Calculated properties

binary-encounter-Bethe (BEB) theory on G0W0 levels//ωB97X-D3(BJ) gives gaseous Zr(CF3)Cl3 (name: trichloro(trifluoromethyl)zirconium) (remark: not checked against measurements) a peak total electron-impact ionisation cross-section of 18.4 Å² and an incident electron energy at maximum ionization cross section of 83 eV.

binary-encounter-Bethe (BEB) theory on G0W0 levels//ωB97X-D3(BJ) predicts that gaseous Si(O)HBr (name: bromohydridooxosilicon) (remark: this method missed its lab check) has a peak total electron-impact ionisation cross-section of 8.82 Å².

binary-encounter-Bethe (BEB) theory on Hartree-Fock orbitals with an ωB97M-V threshold gives gaseous Sr(OH)2 (name: dihydroxostrontium) (remark: this method missed its lab check) a peak total electron-impact ionisation cross-section of 7.81 Å².

binary-encounter-Bethe (BEB) theory on Hartree-Fock orbitals with an ωB97M-V threshold predicts that gaseous GeMe(OH)3 (name: trihydroxy(methyl)germane) (remark: this method missed its lab check) has a peak total electron-impact ionisation cross-section of 10.6 Å².

binary-encounter-Bethe (BEB) theory on Hartree-Fock orbitals with an ωB97M-V threshold predicts that gaseous PCl2(NiPr2) (name: dichloro(diisopropylamino)phosphine) (remark: this method missed its lab check) has a peak total electron-impact ionisation cross-section of 26.5 Å².

binary-encounter-Bethe (BEB) theory on G0W0 levels//ωB97X-D3(BJ) gives gaseous TaMe5 (name: pentamethyltantalum) (remark: not checked against measurements) a peak total electron-impact ionisation cross-section of 23.0 Å² and an incident electron energy at maximum ionization cross section of 68 eV.

binary-encounter-Bethe (BEB) theory on G0W0 levels//ωB97X-D3(BJ) gives gaseous AlMe2(OiPr) (name: isopropoxodimethylaluminium (DMAI)) (remark: this method missed its lab check) a peak total electron-impact ionisation cross-section of 20.1 Å².

binary-encounter-Bethe (BEB) theory on G0W0 levels//ωB97X-D3(BJ) gives gaseous SiH2(OtBu) (name: (tert-butoxo)dihydridosilicon) (remark: this method missed its lab check) a peak total electron-impact ionisation cross-section of 17.3 Å².

binary-encounter-Bethe (BEB) theory on G0W0 levels//ωB97X-D3(BJ) predicts that gaseous BMe2(OH2) (name: aquadimethylboron) (remark: this method missed its lab check) has a peak total electron-impact ionisation cross-section of 12.1 Å².

binary-encounter-Bethe (BEB) theory on G0W0 levels//ωB97X-D3(BJ) gives gaseous HfF3(NH3) (name: amminetrifluorohafnium) (remark: not checked against measurements) a peak total electron-impact ionisation cross-section of 11.1 Å² and an incident electron energy at maximum ionization cross section of 94 eV.

binary-encounter-Bethe (BEB) theory on G0W0 levels//ωB97X-D3(BJ) gives gaseous AcOH (name: acetic acid) (remark: this method missed its lab check) a peak total electron-impact ionisation cross-section of 8.04 Å².

binary-encounter-Bethe (BEB) theory on G0W0 levels//ωB97X-D3(BJ) gives gaseous CF3CH=CHF (name: (E)-1,3,3,3-tetrafluoropropene) (remark: this method missed its lab check) a peak total electron-impact ionisation cross-section of 10.1 Å².

binary-encounter-Bethe (BEB) theory on G0W0 levels//ωB97X-D3(BJ) gives gaseous Te(SiMe3)Cl (name: chloro(trimethylsilyl)tellurium) (remark: this method missed its lab check) a peak total electron-impact ionisation cross-section of 22.4 Å².

binary-encounter-Bethe (BEB) theory on G0W0 levels//ωB97X-D3(BJ) predicts that gaseous GeCl3(OH) (name: trichloro(hydroxy)germane) (remark: this method missed its lab check) has a peak total electron-impact ionisation cross-section of 14.4 Å².

binary-encounter-Bethe (BEB) theory on G0W0 levels//ωB97X-D3(BJ) predicts that gaseous ZrCl2 (name: zirconium dichloride) (remark: not checked against measurements) has a peak total electron-impact ionisation cross-section of 12.5 Å² and an incident electron energy at maximum ionization cross section of 64 eV.

binary-encounter-Bethe (BEB) theory on Hartree-Fock orbitals with an ωB97M-V threshold predicts that gaseous GeBrI2 (name: bromodiiodogermyl radical) (remark: this method missed its lab check) has a peak total electron-impact ionisation cross-section of 17.3 Å².